{"compound": "elementary step RuCl(CO)₂* + * → Ru(CO)₂* + Cl* on Ru(0001)", "method": "RPBE//rev-vdW-DF2", "activation barrier from the adsorbed reactant [eV]": 0.09}
{"compound": "loss of one Cl atom from adsorbed Al(CH₃)Cl to the surface, forming Al(CH₃)* and Cl*, on Al-terminated RuAl(100)", "method": "optB88-vdW//rev-vdW-DF2", "remark": "the same calculation in rev-vdW-DF2 missed its lab check", "activation barrier from the adsorbed reactant [eV]": 0.55}